With r2SCAN meta-GGA, we obtain for YbVO$_3$ (space group Pnma) a calculated density of 8.31 g/cm³, an energy relative to competing phases of -47 meV per atom and a cohesive energy per atom of 6.20 eV/atom. Calculations on SiTeS (space group P2$_1$/c) with strained cells' levels (r2SCAN, without spin-orbit coupling) yield a conduction-band deformation potential of 0.9 eV. With the bands' velocities (r2SCAN, with PBEsol's spin-orbit correction), we obtain for Zr$_2$Pd$_2$Au (space group Cmcm) a Drude plasma frequency calculated with r2SCAN of 3.29 eV. With r2SCAN meta-GGA, we obtain for Zn$_2$OS (space group I-42d) a rigidity modulus of 39 GPa and a Young's modulus E of 104 GPa. Calculations on CaBiTaO$_5$ (space group P2$_1$/c) with r2SCANh yield a cell volume per atom of 13.4 Å^3/atom. With r2SCAN meta-GGA, we obtain for SrZnOSe (space group P6$_3$mc) a κ$_L$ along the highest-κ direction at 300 K (r2SCAN, BTE) of 5.68 W m⁻¹ K⁻¹. Calculations on Fe$_4$Zn (space group R-3m) with r2SCAN meta-GGA yield a B$_0$ of 157 GPa. Calculations on Cu$_2$CdSnTe$_2$Se$_2$ (space group C2) with HSE06 hybrid DFT yield a formation energy per atom of -0.41 eV/atom.